Calculated properties

DFT (PBEsol) run on manganese iron cobalt phosphide Mn₂FeCo₃P₃ [#38] finished: E_f = -0.68 eV per atom
r2SCAN+D3(BJ) run on beryllium cadmium tin phosphide BeCdSn₂P₄ [#82] finished: E_f = -0.21 eV per atom
r2SCAN meta-GGA run on Sc6VTe2 [P-62m] finished: E_f = -0.62 eV per atom
optB88-vdW run on Al₅GaSb₂As₄ [#156] (remark: doubtful: it includes the strain energy of another functional's geometry) finished: E_f = -0.41 eV per atom
r2SCAN meta-GGA run on vacancy-ordered double perovskite Cs2SnCl6 [Fm-3m] (remark: doubtful: it includes the strain energy of another functional's geometry) finished: E_f = -1.80 eV per atom
PBE+D3 run on lead tin iodide PbSnI₆ [#146] finished: E_f = -0.76 eV per atom
DFT-LDA run on ordered W₀.₅Mo₀.₅STe [#8] (remark: doubtful: it includes the strain energy of another functional's geometry) finished: E_f = -0.57 eV per atom
DFT-LDA run on 1T-PtSSe (remark: doubtful: it includes the strain energy of another functional's geometry) finished: E_f = -0.47 eV per atom